Mg at the Σ9 (221)[1-10] symmetric tilt boundary in face-centred cubic Ir, substitutional at Ir site, 2.25 solute atoms/nm² / r2SCAN + Landauer transport (remark: this method missed its lab check on pure metals' clean boundaries; may not be converged) / added area-specific resistance vs. the undoped boundary 0.164 fΩ m² / specific resistance (resistance × area) 0.799 fΩ m² / mean probability of electron backscattering at the interface 61.0 % / specific Landauer conductance (per unit area) 0.7640 ×10¹⁵ S/m²
antipolar orthorhombic (Pbca) ZrO2 with Al on 12.5% of the cation sites and compensating vacancies on 3.12% of the O sites, with the dopants filling adjacent cation planes in turn, normal to the polar phase's c axis, stress-free, Zr28Al4O62 cell / r2SCAN+rVV10 (remark: not checked against measurements) / short lattice constant of the pseudocubic cell 4.999 angstrom / median of the three pseudocubic lattice parameters 5.033 angstrom / largest pseudocubic lattice parameter 5.207 angstrom
amorphous multicomponent oxide with In, Ga and Zn cations in a mole ratio of 3:2:1, H atom (neighbours Ga at 1.63 Å (which has 4 O), In at 1.96 Å (5 O); nearest O at 2.53 and 2.58 Å) at an O vacancy holding one H (charge +1; as H on metal; the missing O was bonded to 1 In, 2 Ga and 1 Zn; nearest metals Ga at 1.8 Å, In at 2.0 Å, Ga at 2.6 Å, Zn at 3.1 Å and Ga at 3.2 Å) / r2SCAN (remark: such values missed their lab check, which had only other elements; a learned potential made the glass) / nuclear quadrupole coupling constant C_Q of ²H 0.069 MHz / quadrupolar asymmetry parameter η_Q 0.26
bare wurtzite ZnO(10-10), ordered monolayer of the carboxylic acid C12H24O2 (R-COOH → RCOO* + H*, R = undecyl, H* on a surface anion), 4.47 molecules per nm², 3 per cell / rev-vdW-DF2 (remark: not checked against measurements) / per-molecule reaction energy ΔE_r (from the uncoated surface and gaseous reactant, ΔE_r < 0 favorable) -2.78 eV / areal reaction energy ΔE/A (uncoated surface and gas as reference, ΔE < 0 favorable) -12.4 eV/nm²
orthorhombic MgZnO2 (Pmc2₁) doped with F at 1.56% of the O sites, i.e. 6.6×10²⁰ F per cm³, ordered alloy, periodic array of neutral dopants, site beside 2 Mg and 2 Zn, at the undoped r2SCAN lattice, site symmetry m, no spin-orbit coupling / TASK on r2SCAN geometries (remark: the same calculation in HSE06 missed its lab check; another form is close in energy, and other methods may prefer it) / calculated change in E_g with doping (host-like valence edge to host-like conduction edge) -0.093 eV
CHCCHCC adsorbed on Al/Ru-terminated RuAl(110) / rev-vdW-DF2 / q_ads (Bader) -2.23 e / adsorption-induced work function change at a coverage of one adsorbate per 1.01 nm² -0.26 eV / largest harmonic frequency of the adsorbed species 3022 cm-1
second transition state in the aqueous cleavage of the Si-O bond of SiF-O at a corner of the prism Si6O9, on the edge between its two triangles, whose other corners bear H (a cluster model of SiO2) by water, 3 further explicit waters, in pure water, associative path; at this point: H transfer / ωB97M-V/SMD//B3LYP-D4 / Wiberg bond index (WBI) for the Si-O bond to the departing group 0.65 / IAO partial charge of the central Si 1.94 e / IAO-derived partial atomic charge on the O being displaced -1.01 e
dissociation of adsorbed PF3 into adsorbed PF2 and F on Mo/Si-terminated tetragonal MoSi2(110) / rev-vdW-DF2 (remark: not checked against measurements) / reaction energy relative to isolated adsorbed species, without coadsorbate interactions 0.25 eV